DFT results

amorphous In$_{3}$GaZn$_{2}$O$_{8}$ with an amorphous HfO$_{2}$ overlayer, In atom (bonded to 5 O at 2.08 to 2.20 Å; 2.2 Å from the defect's centre; 2.4 Å into the amorphous In3GaZn2O8 from the interface) at an O vacancy (charge 0; 1.6 Å into the amorphous In3GaZn2O8 from the interface) in a stack / HSE06 ΔSCF (remark: atoms' shifts narrowly missed their lab check; one small model of the interface) / In 3d chemical shift relative to the same atom in the absence of the defect: -0.21 eV
CrB-type NbB / rev-vdW-DF2 (remark: not checked against measurements) / formation enthalpy: -0.80 eV atom⁻¹
diamond cubic Si in Fd-3m, Ru on Si's site, neutral / hybrid DFT (HSE06) (remark: from a small supercell, whose images affect the defect strongly) / onsite force constant Φ$_{ii}$ of the ruthenium atom along any direction: 17.4 eV/Å²
amorphous InGaZnO4, O atom (bonded to 1 In and 3 Zn at 1.93 to 2.33 Å), defect-free, quenched sample 5 / r²SCAN with semicore states (remark: such values missed their lab check; a learned potential made the glass) / ¹⁷O C_Q: 2.93 MHz
clean Ru(0001), N atom (bonded to 2 C and Sn, and to Ru of the surface; one of 2 alike) of intact adsorbed Sn(NMe2)4, coverage 0.99 per nm² / RPBE ΔSCF on r²SCAN+rVV10 geometries (remark: not checked against measurements; partly dissociated, with a bond stretched by over 18%; at best metastable, as a reacted form is lower) / vacuum-referenced N 1s binding-energy shift (using the adsorbate-free surface work function) relative to N bonded to 2 C and Sn in gaseous Sn(NMe2)4: -0.81 eV
Ge(100)-(2×1) with coadsorbed OH and H (one pair per dimer, all OH along one edge of the dimer row), band of the Hf-N stretch of N bonded to two C and Hf (mixed with the rock of CH3 bonded to C; rock of CH3 bonded to N; the highest in wavenumber of 3 such; one mode per cell) at the reacting site after the step O-H* + Hf(NEtMe)4 → O-Hf(NEtMe)3* + HNEtMe, 1.3 nm² cell / DFT (PBEsol) (remark: not checked against measurements; the product may have lower forms; rough, from few k-points) / infrared intensity per cell, sum of the two in-plane polarizations: 40 km/mol
Ti2AlN in P63/mmc, (11-20) top surface, current along [1-100], single crystal with fully diffuse surfaces / r²SCAN + a Boltzmann size-effect model (remark: not checked against measurements; its bulk resistivity comes from a calculation that missed its lab check) / resistivity of a 5 nm wide square wire at 295 K: 36.6 μΩ cm / resistivity of a 10 nm wide square wire at 295 K: 26.1 μΩ cm / resistivity of a 20 nm wide square wire at 295 K: 20.7 μΩ cm
interstitial oxygen in amorphous indium gallium oxide (In:Ga = 2:1), at a site where it rests at charge 0 as a peroxide ion, with O bonded to Ga at 2.02 Å, Ga at 2.02 Å, In at 2.30 Å, and O bonded to In at 2.20 Å, In at 2.21 Å, Fermi level at the conduction band minimum, against ½O2 / HISS (remark: a learned potential made the glass; not checked against measurements, and a related check on crystals missed; one site in one model) / defect formation energy, q = 0: 0.81 eV / defect formation energy, q = -2: -1.50 eV
Ge monolayer on Si(001)-(2×1), bare except at the reaction site, reaction C(CH3)3* → H* + CH2C(CH3)2(g) (β-hydride elimination; the group's β H atom goes to a surface Ge atom that is two bonds from its site) at the two atoms of one dimer (Ge-C(CH3)3 and Ge-H), 2.36 nm² cell / r²SCAN+rVV10 (remark: not checked against measurements; a spin crossing wasn't calculated; a state with two lone dangling bonds may have a lower, spin-polarized form) / activation barrier: 1.90 eV / reverse activation energy from the adsorbed products: 1.07 eV / effective energy barrier including the desorption step (largest climb from any state to any later state): 1.90 eV
monoclinic (P21/c) HfO2, stress-free / HSE06 on r²SCAN+rVV10 geometries / computed bandgap energy: 5.71 eV
the product complex of the gas-phase ligand exchange Cu(hfac)(vtms) + AlH3 → CuH(vtms) + AlH2(hfac), singlet; hfac: hexafluoroacetylacetonate, vtms: vinyltrimethylsilane, SiC5H12 / ωB97M-V//ωB97X-D3(BJ) (remark: not checked against measurements) / 298 K enthalpy referenced to the isolated reactants: -181.7 kJ mol⁻¹
an extra Sb atom in hydrogenated amorphous silicon nitride (SiN:H) with 20% H, charge +1, Fermi level at mid-gap, mean over cells' lowest sites / HSE06 on r²SCAN geometries (remark: not checked against measurements; the glass is a bond-switching model; the guest binds to a flaw of the glass in some cells) / E$_{sol}$ (ref. free Sb atom): -0.02 eV